First-principles data

crystal; case; method; remark; ¹⁷O quadrupole coupling constant (C_Q) [MHz]
amorphous InGaZnO4; "O atom (bonded to 3 Ga; 2.92 Å from the defect) at an O vacancy (charge 0; the missing O was bonded to 2 Ga and 1 Zn; nearest metals Ga at 2.3 Å, Zn at 2.7 Å, Ga at 3.1 Å, Ga at 3.2 Å and Zn at 3.5 Å)"; LAK on r2SCAN geometries; "such values missed their lab check; a learned potential made the glass; includes a lasting rearrangement of the glass"; 5.05